First-principles data

* MnNa₂TeO₆ [No. 14]: PBE formation energy -1.39 eV atom⁻¹
* Ir₄Rh₄Ta₂Mg [No. 123]: PBE theoretical density 14.92 g/cm^3, energy relative to competing phases 190 meV atom⁻¹, E_coh 6.74 eV atom⁻¹, density of states at the Fermi level 0.80 per eV per atom